DFT results

| crystal | symmetry | system | theory | remark | result |
|---|---|---|---|---|---|
| Sn3ReS6Se2 | P3m1, No. 156 | - | vdW-DF | doubtful: it includes the strain energy of another functional's geometry | energy of formation -0.05 eV per atom |
| intermetallic TiW | Cmmm, No. 65 | +3.6% [001] uniaxial strain | PBEsol+SOC | - | density of states within about 0.2 eV of the Fermi level 1.481 states/eV per atom; mean Fermi velocity 3.664 10⁵ m/s |